At the HSE06 level, CuO5Si2 (space group Pnma) (remark: the magnetic order is undecided) shows a net magnetization of 0.12 μB per atom. At the r2SCAN level, ordered Ba0.5Ca0.5Ir2 (space group F-43m) shows a net magnetization of 0.16 μB per atom. At the HSEsol level, trifluorosulfonium tetrafluoroborate ((SF3)(BF4)) (space group R3) shows a net magnetization of 0.00 μB per atom. According to HSE06, LiBiTe2 (space group R-3m) has a net magnetization of 0.00 μB per atom. At the r²SCAN+U level, Rb6TlMnO6 (space group P21) (remark: the magnetic order is undecided) shows a net magnetization of 0.00 μB per atom. According to r²SCAN+rVV10, SrPb4Se5 (space group I4/m) has a net magnetization of 0.00 μB per atom. At the PBEsol level, BaAg4Cd (space group Cmmm) shows a net magnetization of 0.00 μB per atom. According to PBEsol, half-Heusler AuMgSn has a net magnetization of 0.00 μB per atom. According to r²SCAN+U, Ni13O20 (space group P-1) has a net magnetization of 0.36 μB per atom. At the HSE06 level, LaOPZn (space group R-3m) shows a net magnetization of 0.00 μB per atom. According to r2SCAN, As2CuGa3Se2 (space group P-4m2) has a net magnetization of 0.00 μB per atom. At the HSE06+D3 level, delta-gallium(II) selenide shows a net magnetization of 0.00 μB per atom. According to r2SCAN, LiMgPtSn (space group F-43m) has a net magnetization of 0.00 μB per atom. According to PBEsol, GeIr2TeZr2 (space group P-4m2) has a net magnetization of 0.00 μB per atom. At the r2SCAN level, Al2B8ScV (space group P6mm) shows a net magnetization of 0.00 μB per atom. According to r2SCAN, LaTa2O5N (space group P4/mmm) has a net magnetization of 0.00 μB per atom.